Calculations on ZrO2:Ga (Pca2₁, 12.5% cation-site substitution, 3.12% of O sites vacant for charge balance) (σ = 0, single SQS configuration, Zr28Ga4O62) with GGA-PBEsol (remark: not checked against measurements; the polar phase is strongly distorted) yield a lattice constant a of 5.249 Å, a cell length b of 5.036 Å and a lattice constant c of 5.068 Å.

Calculations on Hf0.5Zr0.5O2:Al (Pca2₁, 12.5% cation-site substitution, 3.12% of O sites vacant for charge balance) ((001) film, 0% biaxial strain, one Hf14Zr14Al4O62 SQS) with r²SCAN+rVV10 (remark: not checked against measurements; a more distorted form of the stress-free polar phase is lower) yield a lattice constant a of 5.228 Å, a cell length b of 4.997 Å and a lattice constant c of 5.031 Å.

Calculations on wurtzite AlN with Dy on 25% of the cation sites (stress-free, one quasi-random Al36Dy12N48 cell) with HSE (remark: not checked against measurements) yield a lattice constant a of 3.286 Å and a lattice constant c of 5.134 Å.

Calculations on the 180° polarization domain wall on the (010) plane of orthorhombic Hf0.500Zr0.500O2 (space group No. 29, Pca2_1) (tetragonal mode unchanged in sign across the wall, no offset between polar layers, one random occupation of a 216-site cell) with r²SCAN+rVV10 yield a single-domain lattice constant a of 5.251 Å, a lattice constant b (of a single domain) of 5.039 Å and a cell length c (monodomain) of 5.063 Å.

With GGA-PBEsol, we obtain for the Ruddlesden-Popper form of Ca4Ti3O10 (P21/c, zero stress, ideal RP cell axes, a ≤ b) (remark: the Ruddlesden-Popper cell can't hold tilts that may lower it) an a of 3.820 Å, a unit-cell dimension b of 3.820 Å, a lattice parameter c of 26.903 Å and a cell volume per formula unit of 196.29 Å³.

Calculations on Zr4Al3 (P6/mmm) with r²SCAN yield an a of 5.4431 Å and a lattice parameter c of 5.382 Å. When it is measured, a = 5.433, c = 5.39 Å (Z).

With r²SCAN, we obtain for zinc-blende-type AlN alloyed with Ca and V at cation fractions of 16.7% and 8.33%, respectively (σ = 0, single SQS configuration, Al36Ca8V4N48) (remark: not checked against measurements) a lattice constant a of 4.518 Å.

With r²SCAN+rVV10, we obtain for Zn-Mo co-doped wurtzite AlN with 25% Zn and 8.33% Mo on the cation sites (σ = 0, single SQS configuration, Al32Zn12Mo4N48) (remark: not checked against measurements) a lattice constant a of 3.169 Å and a lattice constant c of 5.074 Å.

With DFT-LDA, we obtain for Ruddlesden-Popper Sr4Ti3O10 with 4 Ca for Sr in 2 formula units (lowest arrangement found, stress-free, space group Aea2, the ideal Ruddlesden-Popper cell's axes a ≤ b) (remark: not checked against measurements; the Ruddlesden-Popper cell can't hold tilts that may lower it) an a of 3.847 Å, a unit-cell dimension b of 3.847 Å, a lattice parameter c of 26.734 Å, a cell volume per formula unit of 197.80 Å³, an average inter-octahedral bond angle at the shared anions of 166.8 deg and a largest absolute difference between a cell angle and 90° of 0.4 deg.

Calculations on polar orthorhombic (Pca21) HfO2 with Ti on 6.25% of the cation sites (stress-free, one quasi-random Hf30Ti2O64 cell) with r²SCAN (remark: not checked against measurements) yield a lattice constant a of 5.242 Å, a cell length b of 5.011 Å and a lattice constant c of 5.047 Å.

With DFT-LDA, we obtain for AlN (wurtzite), Nd content 4.17% of cation sites (σ = 0, single SQS configuration, Al46Nd2N48) (remark: not checked against measurements) a lattice constant a of 3.120 Å and a lattice constant c of 4.989 Å.

Calculations on S-doped wurtzite Zn0.67Mg0.33O (4.17% anion substitution) (σ = 0, single SQS configuration, Zn32Mg16O46S2) with HSE (remark: not checked against measurements) yield a lattice constant a of 3.279 Å and a lattice constant c of 5.221 Å.